Computed values

Mg₂SiO₄ in Pbam by derived from a search for surface states (r²SCAN) (remark: may differ on a face or cut of like energy) -> surface band gap as a percentage of the bulk gap at the semi-local level 76 %
RuAsTe in P21/c by derived from a search for surface states (r²SCAN) -> surface band gap as a percentage of the bulk gap at the semi-local level 33 %
Mg₄Te₃S in Pmm2 by derived from a search for surface states (r²SCAN+rVV10) (remark: may differ on a face or cut of like energy) -> surface band gap as a percentage of the bulk gap at the semi-local level 100 %
Ba₂Sc₂O₅ in Pbam by derived from a search for surface states (r²SCAN) (remark: may differ on a face or cut of like energy) -> surface band gap as a percentage of the bulk gap at the semi-local level 90 %
BaZnO₂ in P3₁21 by derived from a search for surface states (r²SCAN) (remark: may differ on a face or cut of like energy) -> surface band gap as a percentage of the bulk gap at the semi-local level 81 %
half-Heusler ScPtSb by derived from a search for surface states (r²SCAN) (remark: may differ on a face or cut of like energy) -> surface band gap as a percentage of the bulk gap at the semi-local level 22 %
Al₂GeTe in I4̄2d by derived from a search for surface states (r²SCAN) (remark: may differ on a face or cut of like energy) -> surface band gap as a percentage of the bulk gap at the semi-local level 64 %
BaTaO₂N in P4/mmm by derived from a search for surface states (r²SCAN) (remark: the crystal distorts in a learned potential) -> surface band gap as a percentage of the bulk gap at the semi-local level 100 %
Zn₂SiO₄ phase III by derived from a search for surface states (r²SCAN) (remark: may differ on a face or cut of like energy) -> surface band gap as a percentage of the bulk gap at the semi-local level 89 %
Ga7AlAs8 in F-43m by derived from a search for surface states (r²SCAN+rVV10) -> surface band gap as a percentage of the bulk gap at the semi-local level 100 %
GaP by derived from a search for surface states (r²SCAN) -> surface band gap as a percentage of the bulk gap at the semi-local level 71 %
OsSbS in P2₁/c by derived from a search for surface states (r²SCAN) (remark: may differ on a face or cut of like energy) -> surface band gap as a percentage of the bulk gap at the semi-local level 26 %
CuPtSbS₃ in P2₁2₁2₁ by derived from a search for surface states (r²SCAN) -> surface band gap as a percentage of the bulk gap at the semi-local level 100 %
Ag₃PS₄ in Pmn2₁ by derived from a search for surface states (r²SCAN) (remark: may differ on a face or cut of like energy) -> surface band gap as a percentage of the bulk gap at the semi-local level 99 %
Zn₂Sn₂AsP₃ in C2 by derived from a search for surface states (r²SCAN+rVV10) (remark: may differ on a face or cut of like energy) -> surface band gap as a percentage of the bulk gap at the semi-local level 66 %
lakargiite (CaZrO₃) by derived from a search for surface states (r²SCAN) (remark: may differ on a face or cut of like energy) -> surface band gap as a percentage of the bulk gap at the semi-local level 78 %
ε-Ag₂V₄O₁₁ by derived from a search for surface states (r²SCAN) -> surface band gap as a percentage of the bulk gap at the semi-local level 63 %
In₂AlP₃ in I4̄m2 by derived from a search for surface states (r²SCAN+rVV10) (remark: may differ on a face or cut of like energy) -> surface band gap as a percentage of the bulk gap at the semi-local level 80 %
MgGa₂SiN₄ in Pmn2₁ by derived from a search for surface states (r²SCAN) (remark: may differ on a face or cut of like energy) -> surface band gap as a percentage of the bulk gap at the semi-local level 80 %
BaSn(BO3)2 in R-3 by derived from a search for surface states (r²SCAN) -> surface band gap as a percentage of the bulk gap at the semi-local level 75 %
Mg₅ZnO₆ in C2/m by derived from a search for surface states (r²SCAN) (remark: may differ on a face or cut of like energy) -> surface band gap as a percentage of the bulk gap at the semi-local level 80 %
alpha-Dy₂S₃ by derived from a search for surface states (r²SCAN+rVV10) (remark: may differ on a face or cut of like energy; 4f levels left out) -> surface band gap as a percentage of the bulk gap at the semi-local level 98 %
DyAgTe₂ in P4̄2₁m by derived from a search for surface states (r²SCAN) (remark: 4f levels left out) -> surface band gap as a percentage of the bulk gap at the semi-local level 100 %
wurtzite-stannite Cu₂MgSiSe₄ by derived from a search for surface states (r²SCAN) -> surface band gap as a percentage of the bulk gap at the semi-local level 100 %